Calculated properties

Calculations on a (110)-oriented TiPtCuAl surface (F-43m) (4.3 Å film) with HSE06 yield a calculated bandgap of 0.00 eV.
Calculations on the point defect Va_Se^{0} in Ge7S3SeTe3 (P1) (70-atom cell, from the pure elements) with LDA (remark: doubtful: it includes the strain energy of another functional's geometry) yield an energy of formation of 1.67 eV.
With PBEsol, we obtain for the point defect Va_N^{0} (site 8 of 8) in In3Ga3Al2N8 (Pm) (32-atom cell) a calculated widest gap in the density of states around EF of 1.431 eV and a calculated HOMO-LUMO gap of 0.000 eV.
With PET-OMat-S (machine-learned potential), we obtain for KGeVCl6 (P312) a Hill shear modulus of 6.06 GPa, a VRH Young's modulus of 16.17 GPa, a c11 of 33.17 GPa, a c12 of 21.28 GPa, a c13 of 9.77 GPa and a c33 of 15.76 GPa.